bixbyite In2O3 (space group Ia-3), Mg on In's site next to Zn on In's site, charge -1, spin 1/2, on the In site with 6 O at a mean 2.18 Å and the In site with 6 O at a mean 2.19 Å, about C1 symmetry, nucleus: In with 6 O at 2.14 to 2.26 Å, 2.26 Å from the atom with the most spin by PBEsol on HSE06 geometries (remark: this charge is never the stable one; the isotropic part lacks core polarization) -> indium-115 isotropic HFC constant -64.4 MHz, axial component of the ¹¹⁵In hyperfine tensor, (A∥ − a$_{iso}$)/2 -2.19 MHz
InP (indium phosphide), C–C complex (C$_{\mathrm{P}}$–C$_{\mathrm{P}}$), charge +1, spin 1/2, about Cs symmetry, nucleus: In with 1 C at 2.35 Å, 2 P at 2.61 Å and 1 In at 3.08 Å, 3.75 Å from the atom with the most spin by r2SCAN on HSE06 geometries (remark: this charge is never the stable one; the isotropic part lacks core polarization; in a test radical the isotropic part was over 25% off the all-electron value) -> indium-115 isotropic HFC constant 919 MHz, axial component of the ¹¹⁵In hyperfine tensor, (A∥ − a$_{iso}$)/2 31.2 MHz